Simulation summary

L12 FePd3, Ni_Fe center, substitution level 1/8 by PBEsol+DMFT -> largest paramagnetic-state d-shell local moment at long times 2.989 μB, highest instantaneous on-site magnetic moment of the d electrons 3.098 μB
SnPt3Se8 (C2/m), Sb substituting for Pt (site 1 of 2), 1 in 6 by r2SCAN+rVV10 -> calculated HOMO-LUMO gap 0.000 eV
NaAg2Tl3S6 (C2/m, no. 12) by r2SCAN-L -> mixing energy relative to AgTlS2 and NaTlS2 in the R-3m structure 2.416 meV atom⁻¹
high-pressure clinoenstatite (MgSiO3) (C2/c, no. 15), Ga_Mg center (site 1 of 2), substitution level 1/12 by LDA -> total magnetization of the cell 0.982 μB, maximum site-projected spin moment 0.430 μB
ZrTaCSn (P-3m1, no. 164) by vdW-DF-C09 -> electronic density of states near the Fermi level (within about 0.2 eV) 0.394 states/eV per atom
Heusler TiCo2Sn (Fm-3m), (110) surface, 8.5 Å film by PET-OMat-S (machine-learned potential) -> γ_surf 1.54 J/m²
Ti3Ru (Immm, no. 71) by r2SCAN+SOC -> electronic density of states near the Fermi level (within about 0.2 eV) 1.006 states/eV per atom, Fermi-surface average of vF 2.726 10⁵ m/s
MgW4Ir5 (P4/mmm), Mn substituting for W (site 1 of 2), 1 in 16 by r²SCAN -> electronic density of states near the Fermi level (within about 0.4 eV) 0.551 states/eV per atom, spin polarization near the Fermi level -0.61 %, maximum site-projected spin moment 3.075 μB